Calculated properties

hybrid DFT (HSE06) run on MoO3 (P6/mmm) (remark: without LO-TO splitting) finished: highest zone-center phonon frequency = 847 cm⁻¹ [experimental value: MoO3 (Pnma): highest zone-centre phonon = 996 cm⁻¹ (298 K, b_u Mo-O1 stretch, infrared spectroscopy)]